Simulation summary

According to PBEsol, P-for-Ti substitutional defect at the coincidence heterointerface between C54 TiSi₂(001) and Ru(0001) (one solute atom per 0.79 nm², matched at 1:3 surface cells, rotated by 29.9°, Ru strained by 2% and 1.4%, with a the shortest axis and c the longest) (remark: the same calculation in r2SCAN missed its lab check; an idealized interface, with no sites tried inside the Ru; the conductor would break within itself first) has a Rice-Wang strengthening energy per solute atom (positive = strengthening, negative = embrittling), solute remaining on the TiSi₂ surface of -1.38 eV.
According to PBEsol on HSE06 geometries, an Y–Y defect pair (Y_{Zr}–Y_{Zr}) in ordered Hf₀.₅Zr₀.₅O₂ (space group Pc, #7) (polar orthorhombic phase, Hf and Zr in alternate (001) planes, charge -1, spin 1/2, about C1 symmetry, nucleus: Hf with 7 O at 2.05 to 2.21 Å, 2.17 Å from the atom with the most spin) (remark: this charge is never the stable one; the isotropic part lacks core polarization) has a ¹⁷⁷Hf Fermi contact hyperfine interaction of -14.6 MHz and an axial part (A∥ − A_iso)/2 of the ¹⁷⁷Hf hyperfine tensor of 0.41 MHz.